First-principles data

* Sc<sub>4</sub>PtZnGa<sub>2</sub> (R-3m): r²SCAN shear modulus 45.2 GPa, Young's modulus 117 GPa, Poisson ratio 0.30, density 6.54 g/cm³, hydrostatic bulk modulus 96.7 GPa, universal anisotropy index 1.4